Calculated properties

Compound; Space group; Case; Theory; Remark; W_sep(with H) − W_sep(pure) per H atom for rigid cleavage [eV]; Ideal cleavage strength (rigid separation, estimated at the opening where the r2SCAN stress peaks) [GPa]; Relative change in cohesive strength vs. the pure crystal (estimated at the r2SCAN peak-stress separation) [%]
gallium nitride (GaN); P63mc, hexagonal; (10-10) cleavage with H occupying interstitial sites on the fracture plane, wurtzite structure, 3.02 H per nm² or 1 per 2 primitive cells of the plane, neutral cell, cut between atomic planes 1.84 Å apart, with Ga and N outermost on both sides; r2SCAN+rVV10 on r2SCAN geometries; not checked against measurements; -3.38; 28.8; -25.3